* SiH2Cl adsorbed on Si-terminated IrSi(011) (axes b < a < c) precovered with 7.6 Si per nm², periodic surface cell of 1.57 square nanometres: rev-vdW-DF2 net QTAIM charge on the adsorbate 0.00 e, change in work function due to adsorption 0.14 eV, highest adsorbate normal-mode frequency (harmonic approximation) 2165 cm^-1
* pyridine adsorbed on bare rutile GeO2(110), coverage 0.93 per nm², intact: r2SCAN+rVV10 net atoms-in-molecules (Bader) charge on the adsorbate 0.20 e, VL shift upon adsorption -1.85 eV
* MoO2(acac)2 adsorbed on Mo(110) precovered with 1.1 acac per nm², 1.75 nm² cell, acac: acetylacetonate: rev-vdW-DF2 (remark: the program warned about an electronic state; the search may have missed a lower arrangement of the layer) net QTAIM charge on the adsorbate -3.23 e, change in work function due to adsorption -0.69 eV, highest adsorbate normal-mode frequency (harmonic approximation) 3108 cm^-1
* Me-amd adsorbed on Al/Cu-terminated η2-CuAl(001) (axes b < c < a), Me-amd: N,N'-dimethylacetamidinate: rev-vdW-DF2 net QTAIM charge on the adsorbate -0.94 e, adsorbate-induced work function change, one adsorbate per 1.23 nm² -0.90 eV, highest adsorbate normal-mode frequency (harmonic approximation) 3079 cm^-1
* adsorbed AlH(CH3) on CoAl(110) (mixed Al/Co termination, CH2CHCH2 precoverage 3.3 nm⁻²), periodic surface cell of 0.91 square nanometres: rev-vdW-DF2 net QTAIM charge on the adsorbate 0.61 e, change in work function due to adsorption -0.09 eV, highest adsorbate normal-mode frequency (harmonic approximation) 3001 cm^-1
* O atom adsorbed on Rh(211) at a C precoverage of 7.5 nm⁻², periodic surface cell of 1.07 square nanometres: rev-vdW-DF2 (remark: the surface itself rearranges; the search may have missed a lower arrangement of the layer; may include a further rebuilding of the surface) net QTAIM charge on the adsorbate -0.78 e, change in work function due to adsorption 0.17 eV, highest adsorbate normal-mode frequency (harmonic approximation) 505 cm^-1
* SiMe3(NMe2) adsorbed on fluorinated α-Al2O3(1-102), with 8.2 terminal F and 8.2 bridging F per nm², coverage 0.82 per nm², intact: r2SCAN+rVV10 (remark: the surface is metastable, as it has a lower form; a bond of the surface opens) net atoms-in-molecules (Bader) charge on the adsorbate 0.12 e, VL shift upon adsorption -3.65 eV
* HCOOH adsorbate on the clean (0001) surface of titanium, adsorbed without dissociation, 0.84/nm²: r2SCAN+rVV10 (remark: the slab's magnetism is unchecked; the slab's magnetism is probably much exaggerated; at best metastable, as a reacted form is lower in r2SCAN+rVV10; some Bader basins are ill defined) net atoms-in-molecules (Bader) charge on the adsorbate -1.39 e
* NO adsorbed on Ru(0001) already carrying 4.9 C2H5 adsorbates per square nanometre, periodic surface cell of 1.02 square nanometres: rev-vdW-DF2 (remark: the layer has a lower arrangement that the search missed; the search may have missed a lower arrangement of the layer) net QTAIM charge on the adsorbate -0.79 e, change in work function due to adsorption 0.29 eV, highest adsorbate normal-mode frequency (harmonic approximation) 1306 cm^-1
* Co(acac)2 adsorbed on Co/Si-terminated CoSi(100) precovered with 14.1 Si per nm², 1.56 nm² cell, acac: acetylacetonate: rev-vdW-DF2 (remark: the surface itself rearranges; an adsorbed state may be short-lived) net QTAIM charge on the adsorbate -1.77 e, change in work function due to adsorption -0.88 eV, highest adsorbate normal-mode frequency (harmonic approximation) 3108 cm^-1
* atomic Si adsorbed on Ir(211) precovered with 3.7 Si per nm², 1.09 nm² cell: rev-vdW-DF2 net QTAIM charge on the adsorbate 0.71 e, change in work function due to adsorption -0.03 eV, highest adsorbate normal-mode frequency (harmonic approximation) 265 cm^-1
* SiH3N(CH3)2 adsorbed on Ni-terminated δ-Ni2Si(100) (axes b < a < c) precovered with 2.9 PF3 per nm², 1.05 nm² cell: rev-vdW-DF2 (remark: the layer rearranges into a higher form than its reference, and a lower one may exist; an adsorbed state may be short-lived; it may split as it lands) net QTAIM charge on the adsorbate 0.13 e, change in work function due to adsorption -0.59 eV, highest adsorbate normal-mode frequency (harmonic approximation) 3092 cm^-1